Task: estimate the the study of adsorption in the RPA (on RPBE's orbitals and structures) result for orthorhombic LaNi2Si(010) surface (Cmcm, orthorhombic) (sites: 2).
Answer: E_top − E_other for CO (RPA, most favorable other site) -0.37 eV

Q: What does the study of adsorption in the RPA (on RPBE's orbitals and structures) give for the (001) surface of Pd4AgAl (C2/m)?
A: The E_top − E_other for CO (RPA, most favorable other site) is 0.19 eV.

Task: estimate the the study of adsorption in the RPA (on RPBE's orbitals and structures) result for MnP-type iridium monosilicide(010) surface (Pnma, orthorhombic) (sites: 2).
Answer: E_top − E_other for CO (RPA, most favorable other site) -0.38 eV

Q: What does the study of adsorption in the RPA (on RPBE's orbitals and structures) give for tetragonal Pd4Cu(001) surface (I4/mmm, tetragonal)?
A: The E_top − E_other for CO (RPA, most favorable other site) is 0.27 eV and the E(top) − E(best other site) for H in the RPA is 0.53 eV.

Task: estimate the the study of adsorption in the RPA (on RPBE's orbitals and structures) result for hexagonal NbAlB4(0001) surface (P6/mmm, hexagonal).
Answer: E_top − E_other for CO (RPA, most favorable other site) 0.57 eV

Q: What does the study of adsorption in the RPA (on RPBE's orbitals and structures) give for hexagonal CaNi4B(10-10) surface (P6/mmm, hexagonal)?
A: The E_top − E_other for CO (RPA, most favorable other site) is 0.01 eV.

Task: estimate the the study of adsorption in the RPA (on RPBE's orbitals and structures) result for the (111) surface of Pd7Ag (Fm-3m).
Answer: E_top − E_other for CO (RPA, most favorable other site) 0.45 eV and E(top) − E(best other site) for H in the RPA 0.66 eV

Task: estimate the the study of adsorption in the RPA (on RPBE's orbitals and structures) result for trigonal Rh3Zn2Sb(11-20) surface (P-3m1, trigonal).
Answer: E_top − E_other for CO (RPA, most favorable other site) -0.13 eV

Task: estimate the the study of adsorption in the RPA (on RPBE's orbitals and structures) result for monoclinic Pd4AgGa(11-2) surface (C2/m, monoclinic).
Answer: E_top − E_other for CO (RPA, most favorable other site) 0.04 eV

Task: estimate the the study of adsorption in the RPA (on RPBE's orbitals and structures) result for orthorhombic Mg2Rh3In(010) surface (Cmmm, orthorhombic).
Answer: E_top − E_other for CO (RPA, most favorable other site) -0.12 eV

Q: What does the study of adsorption in the RPA (on RPBE's orbitals and structures) give for tetragonal YZrSb(001) surface (I4/mmm, tetragonal)?
A: The E_top − E_other for CO (RPA, most favorable other site) is 0.30 eV.

Task: estimate the the study of adsorption in the RPA (on RPBE's orbitals and structures) result for cubic Tb4Ir7Ge6(110) surface (Im-3m, cubic).
Answer: E_top − E_other for CO (RPA, most favorable other site) 0.19 eV